DFT results

* ScIn2Hf4N7 [C2/m, #12]: DFT (LDA) density of states within about 0.4 eV of the Fermi level 0.171 states/eV per atom
* CsCl-type RhIn [Pm-3m], Ta substituting for Rh, 6.25% Ta: DFT (LDA) density of states within about 0.4 eV of the Fermi level 0.550 states/eV per atom
* Ba4PdSeI2 [P2/m, #10], neutral Va_{Ba} (next to 3 I, 1 Pd and 2 Se), supercell size: 32 atoms: r2SCAN+SOC density of states within about 0.4 eV of the Fermi level 0.580 states/eV per atom
* La8AgGa2 [P-1, #2], neutral Va_{La} (8-fold site), supercell size: 33 atoms: DFT-PBEsol density of states within about 0.4 eV of the Fermi level 1.203 states/eV per atom
* Ti2AlC MAX phase [P63/mmc], Sc substituting for Ti, 6.25% Sc: DFT-r2SCAN density of states within about 0.4 eV of the Fermi level 0.383 states/eV per atom
* BaCu6As2 [P4/mmm, #123], Ge_{As}, 25% Ge-doped: MS-B86bl density of states within about 0.4 eV of the Fermi level 0.336 states/eV per atom
* 6H-BaFeO3 [P63/mmc]: r2SCAN+rVV10 density of states within about 0.4 eV of the Fermi level 0.232 states/eV per atom, spin polarisation near the Fermi level -90.77 %, largest spin moment on one atom 3.768 μB
* TiTaSi4 [F222, #22], neutral Ti_{Si} (10-fold site), supercell size: 36 atoms: DFT-r2SCAN density of states within about 0.4 eV of the Fermi level 0.302 states/eV per atom
* Ba2TiFeO6 [Fm-3m, #225], neutral Va_{Ti}, supercell size: 40 atoms: SOGGA density of states within about 0.4 eV of the Fermi level 0.455 states/eV per atom, spin polarisation near the Fermi level 15.26 %, net spin moment of the cell 11.61 μB, largest spin moment on one atom 2.206 μB
* Mn3Fe3CoPt [Pmm2, #25]: DFT-PBEsol (remark: doubtful) density of states within about 0.4 eV of the Fermi level 0.958 states/eV per atom, spin polarisation near the Fermi level -20.19 %, largest spin moment on one atom 2.559 μB
* Ca2CuZn4Ge3 [C222, #21]: vdW-DF3-opt1 density of states within about 0.4 eV of the Fermi level 0.259 states/eV per atom
* MgCo [Fd-3m], Mn substituting for Co (site 1 of 2), 1 in 12: DFT-r2SCAN density of states within about 0.4 eV of the Fermi level 0.710 states/eV per atom, spin polarisation near the Fermi level -47.23 %, largest spin moment on one atom 3.327 μB
* Fe2PdNi9 [P4/mmm], Pt substituting for Ni (site 3 of 4), 1 in 36: DFT-r2SCAN density of states within about 0.4 eV of the Fermi level 0.776 states/eV per atom, spin polarisation near the Fermi level -63.47 %, net spin moment of the cell 51.4 μB, largest spin moment on one atom 3.197 μB
* Ge7Si3C4 [Cm, #8], neutral Ge_{Si} (next to 3 Ge and 1 Si), supercell size: 42 atoms: DFT-HSE06 density of states within about 0.4 eV of the Fermi level 0.113 states/eV per atom
* A15 trimolybdenum silicide: HISS density of states within about 0.4 eV of the Fermi level 0.356 states/eV per atom
* Ca2Zn3InGa4 [P-4m2, #115], neutral Va_{Ca}, supercell size: 30 atoms: DFT-r2SCAN density of states within about 0.4 eV of the Fermi level 0.320 states/eV per atom